Calculated properties

Within DD-r2SCAN, an O–vacancy defect pair (O(As)–v(As)) in GaAs (gallium arsenide) (N↑ − N↓ equivalent to 1 μB at q = +1 and 0 μB at q = 0, higher-lying local minimum at q = +1) (remark: one charge is never the lowest (negative U); one vibration describes it poorly; from an extrapolated curve; such barriers missed their lab check, and real ones can be far lower) is found to have a classical hole trapping barrier from configuration-coordinate potential energy curves, defect charge 0 before capture of 0.01 eV and a Marcus activation energy for hole capture by the defect in charge state 0 of 0.00 eV.

The etch step (*Ge)2(*GeCl)SiCl + Cl(g) → (*Ge)2SiCl2 + *GeCl• (Cl• breaking the Si-Ge dimer bond, from the Si side; Ge in place of three of the site's Si neighbours) on Si(100)-(2×1):Cl with one Cl on each dimer atom (simulation cell with a 1.18 nm² cross-section parallel to the surface) was studied in RPBE//r2SCAN+rVV10 (remark: r2SCAN+rVV10 missed its lab check on barriers; a barrierless path may exist; its electronic state is in doubt; other bonds change too; semilocal DFT tends to lower or remove radicals' barriers; the etchant has already bound at the start; the saddle covers only part of the step; the saddle may be that of another motion), where its energy barrier of the back reaction from an intermediate equals 0.40 eV.

The reaction O-SiH(NMe2)2* + H2O → O-SiH(NMe2)(OH)* + HNMe2 (co-reactant's ligand exchange; following O-H* + SiH(NMe2)3 → O-SiH(NMe2)2* + HNMe2; the grafted Si is bonded to one O of the surface) on monoclinic HfO2(-111) bearing 2.3 terminal OH and 2.3 bridging OH per nm² (hydroxylated) (calculated in a cell of 1.31 square nanometers) was studied in r2SCAN+rVV10 (remark: not checked against measurements; the by-product is still bonded), where its reaction energy ΔE_r before product desorption, referenced to the separated reactants equals -0.97 eV.

Within HSE06 on r2SCAN geometries, an O atom (bonded to 1 Ga and 3 Zn; 3.61 Å from the defect) at interstitial H (charge +1; as a hydroxyl; nearest metals Zn at 2.3 Å, Zn at 2.4 Å, Zn at 2.4 Å, Zn at 2.6 Å and Ga at 3.6 Å) in amorphous Ga-Zn-O with Ga:Zn = 1:1 (remark: such values missed their lab check; a learned potential made the glass) is found to have an oxygen-17 quadrupolar coupling C_Q of 3.41 MHz.

Within r2SCAN on HSE06 geometries, an Al–vacancy defect pair (Al(Si)–v(O)) in tetragonal ZrSiO4 (zirconium silicate) (space group I41/amd, no. 141) (charge +2, spin 1/2, about C1 symmetry, nucleus: Zr with 8 O at 2.13 to 2.32 Å, 4.73 Å from the atom with the most spin) (remark: the isotropic part is numerically unsure by about 3 MHz; the isotropic part lacks core polarization; in a test radical the isotropic part was over 25% off the all-electron value) is found to have an isotropic component of the ⁹¹Zr hyperfine tensor of -0.72 MHz.

Within ωB97M-V/SMD//B3LYP-D4, Ge–H bond cleavage in the germanium cluster model GeH2(GeH3)-H by NH2O⁻ in aqueous solution (3 additional explicit water molecules, 1 M etchant, associative mechanism) (remark: this method missed its lab check) is found to have a reactant-complex free energy at 25 °C, referenced to the free reactants of 25.9 kJ mol⁻¹, a G_rel of the Ge–O bond-forming, H-transfer transition state TS1 (25 °C, zero at separated reactants) of 81.3 kJ mol⁻¹, a free-energy difference at 25 °C (first intermediate, an adduct, minus separated reactants) of 78.8 kJ mol⁻¹, a Gibbs free energy of the second intermediate (bond cleaved, new group on the central atom) relative to the separated reactants at 25 °C of 108.8 kJ mol⁻¹, a G_rel of the 3rd TS (H transfer, T = 25 °C, zero at separated reactants) of 119.9 kJ mol⁻¹ and a relative Gibbs energy of the post-reaction complex (25 °C, separated reactants as zero) of 21.6 kJ mol⁻¹.

iPrOH adsorbed on bare rutile TiO2(110) (adsorbed without dissociation, 0.87/nm²) was studied in r2SCAN+rVV10, where its shortest bond from adsorbate O to surface Ti equals 2.13 Å, its H-bond distance (shortest), adsorbate O-H donor, H···O acceptor equals 1.90 Å, its maximum adsorption-induced C–O bond length change equals 0.028 Å and its maximum adsorption-induced O–H bond length change equals 0.024 Å.

Within HSE06 on r2SCAN+rVV10 geometries, Hf0.75Zr0.25O2:Gd (6.25 cat%) in the monoclinic P21/c phase with compensating V_O on 1.56% of sites (cell and ions relaxed to zero stress, single Hf23Zr7Gd2O63 SQS cell) (remark: not checked against measurements; 4f levels left out) is found to have a calculated bandgap energy (counting any defect levels) of 5.34 eV.

Within PBEsol on r2SCAN geometries, the recoil ejection of H from the surface of 4H-SiC(0001), with one H on each top Si atom (kick along the outward normal to the H atom, which has 1 H-Si bond to the surface and is outermost, 0.98 nm² cell at 0 K) (remark: not checked against measurements) is found to have a single-point removal energy of neutral H with no geometry optimization of 3.92 eV.

Pt at the Mo/TiN coincidence phase boundary, (110) plane of Mo against the Ti-terminated (111) plane of TiN (area per solute 0.98 nm², supercell with 14:13 surface cells, rotation angle 0.8°, in-plane strains in TiN of 0.2% and -2.7%) was studied in r2SCAN (remark: not checked against measurements; an idealized interface, with no sites tried inside the TiN), where its E_seg,min (from a bulk Mo substitutional site, negative if bound) equals -1.01 eV.

diamond(111), with one H on each top C atom, after adsorbing 6.8 HF per nm² (simulation cell with a 0.88 nm² cross-section parallel to the surface) was studied in r2SCAN+rVV10 (remark: a rebuilt layer, which a real surface needn't reach), where its average Bader charge on added F atoms coordinated to 1 H equals -0.77 e and its average F–H bond length of added F bonded to 1 H equals 0.960 Å.

Within r2SCAN, cleavage through a sheet of Sc on Cu sites in the (100) plane of cubic Cu (copper) (space group Fm-3m, no. 225) (Γ_Sc = 3.92 nm⁻² (1 per 4 primitive 2D cells), cell charge q = 0, cleaved between atomic planes spaced by 1.79 Å) is found to have a rigid separation energy in the large-separation limit of 3.430 J m⁻².

RhH(CO)4(ads) → Rh(CO)4(ads) + H(ads) on Rh(111) at a CO precoverage of 6.0 nm⁻² (1.01 nm² of surface per periodic cell) was studied in harmonic transition-state theory on rev-vdW-DF2 (remark: this method missed its lab check on clean surfaces' barriers; the layer rearranges into a higher form than its reference, and a lower one may exist; any barrier to entering the layer is left out), where its log10(reaction probability per collision from the gas) at 300 °C, site blocking by the layer ignored equals 0.0.

the gas-phase dissociative ionization e⁻ + MgCp(NHMe) → Mg(NHMe)⁺ + Cp + 2 e⁻ was studied in CCSD(T)//ωB97X-D3(BJ) (remark: not checked against measurements), where its 0 K thermochemical threshold energy equals 10.65 eV.

The etch reaction CuCl(s) + CH3CN(g) → CuCl(CH3CN)(g) of CuCl(s) (space group F-43m) was studied in ωB97M-V//r2SCAN+rVV10 (remark: only r2SCAN+rVV10 has a lab check's verdict), where its ΔE_rxn per atom removed (overall reaction) equals 0.67 eV.

Within binary-encounter-Bethe (BEB) theory on G0W0 levels//ωB97X-D3(BJ), gaseous Cu(nacnac)(PH3) (name: (N,N'-dimethyl-2,4-pentanediiminato)(phosphine)copper) (remark: not checked against measurements) is found to have a maximum total electron-impact ionization cross section of 33.3 Å² and an electron energy at the peak of the ionisation cross section of 78 eV.

Within r2SCAN+rVV10, a short-circuited Pt(111)/wurtzite Al0.67Sc0.33N(0001)/Pt(111) capacitor (8 cation planes thick, ordered alloy with zigzag chains of the rarer cation, fcc Pt strained to fit the film, abrupt single-domain model, with Ru in place of the metal of the electrode's first plane at its top interface, polarized away from the top interface, planes counted from the interface that the polarization points away from) (remark: not checked against measurements; an electrode reconstructed) is found to have an average Bader charge of the cations in cation plane 1 of 2.21 e, an average Bader charge of the cations in cation plane 2 of 2.23 e, an average Bader charge of the cations in cation plane 3 of 2.23 e, an average Bader charge of the cations in cation plane 4 of 2.23 e, an average Bader charge of the cations in cation plane 5 of 2.23 e and an average Bader charge of the cations in cation plane 6 of 2.23 e.

A Ga–vacancy defect pair (Ga(Al)–v(Al)) in AlN (aluminum nitride) (N↑ − N↓ equivalent to 1 μB at q = -2 and 0 μB at q = -3, higher-lying local minimum at q = -2) was studied in DD-r2SCAN, where its mass-weighted displacement ΔQ between charge states -2 and -3 equals 1.63 amu^½ Å and its largest atomic displacement between the -2 and -3 charge states equals 0.14 Å.

perovskite-type CaTiO3 containing 1 K on Ca sites and 1 Ta on Ti sites per 8 formula units (one special quasirandom structure, stress-free, space group P1, pseudo-cubic axes ordered a ≤ b ≤ c) was studied in PBEsol (remark: not checked against measurements; the perovskite cell's tilts and polarity may come from its cation order; the cell is polar, so this may be a frozen ferroelectric's response; includes local shifts around the defects), where its ionic polarisation (point-charge model, formal valences) equals 13.1 μC cm⁻².

A Ga atom (bonded to 4 O; 3.87 Å from the defect) at interstitial H (charge -1; as H on metal; nearest metals Ga at 1.8 Å, In at 1.9 Å, In at 3.0 Å, In at 3.6 Å and In at 3.7 Å) in amorphous In-Ga oxide (In:Ga = 1:1) was studied in r2SCAN (remark: not checked against measurements; a learned potential made the glass; usually not the lowest form at this charge; includes a lasting rearrangement of the glass; without the cell's charged background, about 0.2 eV higher per unit of positive charge; with the core hole its sign may differ), where its initial-state Ga 1s core-level binding energy shift relative to the Ga average in the defect-free film equals -0.24 eV and its initial-state Ga 1s core-level shift (CLS) from the same atom's binding energy in the pristine structure equals -0.09 eV.

lattice diffusion of Mg in Ru was studied in PBEsol (remark: the same calculation in r2SCAN missed its lab check), where its sum of migration energy and any defect formation energy equals 5.16 eV.

Within PBEsol on HSE06 geometries, a Pd-for-Ti substitution in antiferrodistortive STO (charge -1, spin 1/2, about C1 symmetry, nucleus: Ti with 6 O at 1.80 to 2.06 Å, 3.91 Å from the atom with the most spin) (remark: not checked against measurements; some of the distortion may be the host's own) is found to have a nuclear quadrupole coupling constant C_Q of ⁴⁷Ti of -25.0 MHz.

Within LC-ωPBE-D3(BJ)/SMD//B3LYP-D4, the reaction SiH(SiH3)2-SiH3 + H2O (Si-Si cleavage, aqueous, Si cluster model) (cluster-continuum, 1 added explicit waters, pure H2O, direct pathway without adduct intermediate) (remark: this method missed its lab check; the change with temperature is unreliable; a structure keeps a stray imaginary mode) is found to have a log10 k (Eyring, per bond, k in s⁻¹, 80 °C, pure water) of -14.4 and a log10 k (Eyring, per bond, k in s⁻¹, 160 °C, pure water) of -10.6.

Ni6 cluster on Pt(111) (best structure from the search, no reaction with the substrate) was studied in RPBE (remark: the same calculation in r2SCAN+rVV10 missed its lab check), where its cluster binding energy per atom vs. separated adatoms on the surface (positive = bound) equals 0.28 eV, its energy cost of splitting off one atom as an isolated adatom equals 0.46 eV, its energy per atom relative to the bulk metal equals 0.46 eV, its mean adsorption energy per atom relative to free atoms (positive = exothermic) equals 3.67 eV, its energy required to break up into separate 4- and 2-atom clusters on the surface equals 0.87 eV and its energy required to break up into separate 3- and 3-atom clusters on the surface equals 0.71 eV.

Within harmonic transition-state theory on optB88-vdW//rev-vdW-DF2, the reaction Ni(CH2CHCH2)(Cp)* → Ni(CH2CHCH)(Cp)* + H* on Ni/Si-terminated NiSi(111) precovered with 1.9 (Cp) per nm² (1.54 nm² of surface per periodic cell) (remark: the same calculation in rev-vdW-DF2 missed its lab check on clean surfaces' barriers; may be too fast, as any rise to the separated fragments isn't counted) is found to have a log10(k_1/s⁻¹), forward step, T = 200 °C of 4.9, a log10(k_1/s⁻¹), forward step, T = 300 °C of 6.3, a log10(k_1/s⁻¹), forward step, T = 400 °C of 7.3 and a log10(reaction probability per collision from the gas) at 300 °C, site blocking by the layer ignored of 0.0.

NH2NH on F/Ir(211) at an F precoverage of 12.8 atoms/nm² (1.09 nm² of surface per periodic cell) was studied in rev-vdW-DF2, where its net Bader charge of the adsorbate equals 0.71 e, its adsorption-induced work function change equals -0.58 eV and its harmonic ν_max of the adsorbate equals 3387 cm⁻¹.

Within r2SCAN+rVV10, the band of the bend of CH bonded to two C and Ru (mixed with the C-C stretch of CH bonded to two C and Ru; the 3rd highest in wavenumber of 4 such; 2 modes per cell) at the reacting site before the step O-H* + O-Ru(C5H5)* → (O)2Ru* + CpH (earlier: RuCp2 binds at O-H and loses Cp as CpH) on a-SiO2 terminated by OH at an areal density of 4.1 nm⁻² (cell covering 1.5 square nanometres) (remark: such values missed their lab check in r2SCAN+rVV10; one small patch, and a learned potential made the glass) is found to have a mean harmonic wavenumber weighted by IR intensity of 1012 cm⁻¹ and a ν̃_harm with H replaced by ²H of 779 cm⁻¹.

An O atom (of a hydroxyl; neighbours Zn at 1.94 Å (which has 4 O), Zn at 2.03 Å (4 O), Zn at 2.26 Å (4 O); H at 0.983 Å; 0.98 Å from the defect) at interstitial H (charge +1; as a hydroxyl; nearest metals Zn at 2.2 Å, Zn at 2.4 Å, Zn at 2.4 Å, Zn at 2.7 Å and In at 2.7 Å) in amorphous In-Zn-O with In:Zn = 1:5 (1 eV line broadening, absolute energy scale set by the measured peak of ZnO) was studied in r2SCAN with half a core hole (remark: not checked against measurements; a learned potential made the glass; includes a lasting rearrangement of the glass), where its oxygen K-edge photoabsorption cross section at peak 1 of 2 equals 1.31 Mb and its oxygen K-edge photoabsorption cross section at peak 2 of 2 equals 0.89 Mb.

Within B3LYP-D4/C-PCM, the fourth transition state in the aqueous cleavage of the Si-N bond of Si(NH2)2-NH in the ring Si(NH2)2NH(SiH2NH)3 (a cluster model of silicon nitride) by water (3 further explicit waters, in pure water, associative path; at this point: Si-N breaks) is found to have a Si–N distance to the leaving group of 2.479 Å and an imaginary-mode frequency ν_i (magnitude) of 140 cm⁻¹.

Within r2SCAN, a W-for-Hf substitution in hafnon (hafnium silicate) (remark: this charge state isn't settled) is found to have a net atomic charge of W from Bader analysis, defect charge state -4 of 0.71 e.

Within harmonic transition-state theory on optB88-vdW//rev-vdW-DF2, Ta(CH3)(NH)Cl(ads) → Ta(CH3)(NH)(ads) + Cl(ads) on ε-TaN(10-11) (N termination) (remark: the same calculation in rev-vdW-DF2 missed its lab check on barriers; an earlier saddle may be higher) is found to have a log10(k_1/s⁻¹), forward step, T = 200 °C of 3.8, a log10(k_1/s⁻¹), forward step, T = 300 °C of 5.4, a log10(k_1/s⁻¹), forward step, T = 400 °C of 6.6 and a log10 of the reverse reaction rate per site in s⁻¹ at unit coverages and 300 °C of 6.6.

The ligand transfer F* + CCl4 → Cl* + CFCl3, which hands Cl to a top Al atom (originally bonded to 2 O and 2 F) on amorphous Al2O3 surface with an F coverage of 7.2 nm⁻² (simulation cell with a 1.11 nm² cross-section parallel to the surface) was studied in r2SCAN+rVV10 (remark: one patch of a glass that a learned potential made; the saddle may be that of another motion; the surface is metastable, as it has a lower form), where its ΔZPE of activation from the adsorbed state equals 0.01 eV and its ZPE correction to the transition-state energy (vs. separated reactants) equals 0.03 eV.